LDA gives the (001) FeKSe₂ surface (C2/c, monoclinic) (10.4 Å thick film) (remark: not the ground state) a magnetic moment per atom of 0.64 μ_B/atom.

r2SCAN predicts that the (110) antifluorite rubidium selenide surface (Fm3̄m, cubic) (17.2 Å thick film) has an E_surf of 0.24 J/m^2.

PBE+D3(BJ) gives 3R-niobium disulfide a formation enthalpy of -1.17 eV atom⁻¹. Experimentally, NbS2 (phase not stated) has a formation enthalpy of -356 kJ/mol (298.15 K).

r2SCAN predicts that gallium on the indium site in In₄CdZnO₈ (I4̄m2, tetragonal) (substituted fraction x = 1/8) has an a-axis length of 6.380 angstrom, a unit-cell parameter c of 9.009 angstrom, a doped-site bond distance d_avg, averaged over the 6 nearest neighbours of 2.041 angstrom and an atomic volume change ΔΩ/Ω_0 of -2.380 %.

PBE gives V₂NbTa₃N₆ (P6̄, hexagonal) a formation enthalpy of -1.09 eV atom⁻¹.

PBEsol predicts that a (110)-oriented slab of ZnMgO₂ (t_film ≈ 8 Å, surface ∥ parent {100}_cubic, outermost Zn → Ge) has a valence band maximum below the vacuum level of 4.40 eV.

PBE predicts that YLaGeO₅ (Pc, monoclinic) has a formation enthalpy of -2.87 eV atom⁻¹.

r2SCAN predicts that the (010) SnGe₅ surface (Imm2, orthorhombic) (d_slab = 18.5 Å, hydrogen termination) has a valence band maximum below the vacuum level of 4.29 eV.